[DFT-r2SCAN] Ti2MnIr (space group P4/mmm, no. 123): shear elastic modulus = 119 GPa, Young's modulus (Y) = 304 GPa, ν = 0.27, calculated density = 10.2 g/cm^3, B = 225 GPa, universal anisotropy index A^U = 0.12
[DFT-r2SCAN] Ca2MgIn5 (space group I4/mmm): shear elastic modulus = 30.7 GPa, Young's modulus (Y) = 74.4 GPa, ν = 0.21, calculated density = 5.57 g/cm^3, B = 43.0 GPa, universal anisotropy index A^U = 0.08
[DFT-r2SCAN] Sr2Ni3CuSi2 (space group P3m1, no. 156): shear elastic modulus = 39.5 GPa, Young's modulus (Y) = 102 GPa, ν = 0.29, calculated density = 5.27 g/cm^3, B = 79.6 GPa, universal anisotropy index A^U = 2.4
[DFT-r2SCAN] Ba3In2O5Cl2 (space group I4/mmm): shear elastic modulus = 36.0 GPa, Young's modulus (Y) = 92.7 GPa, ν = 0.29, calculated density = 5.79 g/cm^3, B = 68.4 GPa, universal anisotropy index A^U = 0.86